DFT results

CsNdTe$_4$ (space group P4/nbm) | r2SCAN+rVV10 | shear modulus: 17 GPa | E: 43 GPa
akimotoite (MgSiO3) (space group R-3) | DFT-r2SCAN | shear modulus: 134 GPa | E: 333 GPa [experimental value: shear modulus = 132 GPa (ilmenite, 298 K, Voigt-Reuss-Hill average); MgSiO3 (phase not stated): Young's modulus = 90 GPa (ceramic)]
CuFeF6 (space group R32) | r2SCAN+U | shear modulus: 42 GPa | E: 90 GPa
Pt$_2$Cr$_3$Te$_4$ (space group P3m1) | DFT-r2SCAN | shear modulus: 12 GPa | E: 33 GPa